Formula & System & Method & d(F–Sn) to the closest Sn atom [Å] & F–Sn stretching force constant for the nearest Sn atom [eV/Å²] & d(F–Sn) for the 2nd–3rd nearest Sn atoms [Å] & k$_{stretch}$(F–Sn) for the 2nd–3rd closest Sn atoms to F [eV/Å²] & d(F–O) to the closest O atom [Å] & F–O stretching force constant for the nearest O atom [eV/Å²] \\
\hline
tetragonal rutile SnO$_2$ & fluorine substitutional on oxygen, net charge +1 e & DFT (PBEsol) & 2.19 & 1.8 & 2.21 & 1.9 & 2.59 & 3.3 \\